Formula; Space group; Functional; N(E) within ~0.4 eV of E_F [states/eV per atom]
Ag2Al2Y; Cmme; OFR2; 0.492